Crystal & Symmetry & Case & Theory & Remark & Result \\
\hline
trigonal In$_2$AlN$_2$Sb & P3m1, no. 156 & - & HSE06 hybrid DFT & doubtful: it includes the strain energy of another functional's geometry & formation energy per atom -0.10 eV atom⁻¹ \\
rhombohedral GaAlAsSb & R3m, no. 160 & - & HSE06 hybrid DFT & - & computed E$_g$^dir 0.481 eV \\
rhombohedral IrRh & R-3m, no. 166 & - & r2SCAN meta-GGA & - & mean density of states in a window of roughly ±0.4 eV centred on E$_F$ 1.129 states/eV per atom \\
tetragonal CaPt$_3$B & P4mm, no. 99 & - & HSE06 hybrid DFT & - & mean density of states in a window of roughly ±0.2 eV centred on E$_F$ 0.269 states/eV per atom \\
tetragonal LiAlO$_2$ (lithium aluminum oxide) & I-42d, no. 122 & - & HSE06 hybrid DFT & without LO-TO splitting & top zone-centre optical mode 773 1/cm \\
Co7Ga & Fm-3m & - & HSE06 hybrid DFT & - & wavenumber of the lowest-lying optical phonon at the Brillouin zone centre (negative if imaginary) 146.6 1/cm \\
trigonal InSiCN & P3m1, no. 156 & - & PBEsol+D3 & - & computed E$_g$ 1.63 eV \\
CdY2Ag & P4/mmm & +2.4% biaxial strain in the (001) plane & r2SCAN meta-GGA & - & lattice parameter a 3.752 Å; c lattice constant 7.248 Å; calculated density 6.479 g cm⁻³; mean nearest-neighbour distance 3.194 Å; shortest Ag–neighbor distance in the first coordination shell 3.175 Å; d$_{max}$ from Ag to its first coordination shell 3.175 Å \\